According to DD-RSH-CAM with spin-orbit coupling, K2Sn2S3 [I213] has a computed bandgap difference (lowest direct − fundamental, DD-RSH-CAM) of 0.00 eV.
At the DD-RSH-CAM with spin-orbit coupling level, double perovskite Sr₂ScSbO₆ [#14] shows a computed bandgap difference (lowest direct − fundamental, DD-RSH-CAM) of 0.00 eV.
At the DD-RSH-CAM with spin-orbit coupling level, Na₄OBr₂ [#139] shows a computed bandgap difference (lowest direct − fundamental, DD-RSH-CAM) of 0.00 eV.
At the DD-RSH-CAM with spin-orbit coupling level, La2Pt2O7 [Fd-3m] shows a computed bandgap difference (lowest direct − fundamental, DD-RSH-CAM) of 0.18 eV.